formula & functional & isotropic modulus of rigidity [GPa] & Young's modulus (isotropic average) [GPa] & orientation-averaged Poisson's ratio & elastic stiffness constant C11 [GPa] & elastic stiffness constant C12 [GPa] & elastic stiffness constant C13 [GPa] \\
\hline
NaCl-type cesium hydride & revPBE & 5.99 & 14.2 & 0.187 & 15.7 & 3.5 & 3.5 \\